Compound	Symmetry	Case	Functional	Remark	Result
Al2Au5Zn2(010) surface	C2/m	8.7 Å film	PBEsol	-	electronic DOS in a window of about ±0.2 eV centered on the Fermi energy 0.332 states/eV per atom
AlGaPtSc	-	film, in (110) orientation,, about 12 Å thick (on the ordered crystal's own axes), with Lu for the outermost Sc	HSE06	-	electronic DOS in a window of about ±0.2 eV centered on the Fermi energy 0.370 states/eV per atom
orthorhombic GeNi(001) surface	Pnma	5.7 Å film	r2SCAN	-	electronic DOS in a window of about ±0.2 eV centered on the Fermi energy 0.508 states/eV per atom
CaGa2PdPt	P4/nmm	-	r2SCAN	-	electronic DOS in a window of about ±0.2 eV centered on the Fermi energy 0.438 states/eV per atom
V4Mo5	C2/m	(110) surface, 11.2 Å film	r2SCAN	-	electronic DOS in a window of about ±0.2 eV centered on the Fermi energy 0.812 states/eV per atom
Y2Fe3Al	P63/mmc	(10-10) surface, 13.4 Å film	LDA	-	electronic DOS in a window of about ±0.2 eV centered on the Fermi energy 1.190 states/eV per atom; spin polarization around the Fermi energy -37.31 %; maximum atom-resolved spin moment 2.335 Bohr magnetons
FeGa3Nb2(10-10) surface	P63/mmc	13.1 Å film	HISS	-	electronic DOS in a window of about ±0.2 eV centered on the Fermi energy 0.281 states/eV per atom; spin polarization around the Fermi energy 2.30 %; maximum atom-resolved spin moment 2.899 Bohr magnetons
Pd3Ta	P63/mmc	-	HSE06	-	electronic DOS in a window of about ±0.2 eV centered on the Fermi energy 0.390 states/eV per atom
TiAu4	I4/m	(101) surface, 13.5 Å film	r2SCAN	-	electronic DOS in a window of about ±0.2 eV centered on the Fermi energy 0.500 states/eV per atom
LaPd7As2	I4/mmm	(100) surface, 8.3 Å film	HISS	-	electronic DOS in a window of about ±0.2 eV centered on the Fermi energy 0.295 states/eV per atom
AgAl4Cu2(0001) surface	R-3m	15.3 Å film	LDA	doubtful	electronic DOS in a window of about ±0.2 eV centered on the Fermi energy 0.309 states/eV per atom
MnPdNiGa	I-4m2	(100) surface, 7.6 Å film	HSE06	-	electronic DOS in a window of about ±0.2 eV centered on the Fermi energy 0.331 states/eV per atom; spin polarization around the Fermi energy -16.26 %; maximum atom-resolved spin moment 4.537 Bohr magnetons
PtRh4Ta5	P4/mmm	-	AM05	-	electronic DOS in a window of about ±0.2 eV centered on the Fermi energy 0.730 states/eV per atom
Y3C2	R-3m	(11-20) surface, 9.0 Å film	r2SCAN	-	electronic DOS in a window of about ±0.2 eV centered on the Fermi energy 0.337 states/eV per atom
HfZr2TiN4	C2/m	(010) surface, 7.9 Å film	r2SCAN+D3(BJ)	-	electronic DOS in a window of about ±0.2 eV centered on the Fermi energy 0.449 states/eV per atom
BaLa2Pt	R-3m	-	r2SCAN	-	electronic DOS in a window of about ±0.2 eV centered on the Fermi energy 1.429 states/eV per atom; Fermi-surface average of vF 1.821 10⁵ m/s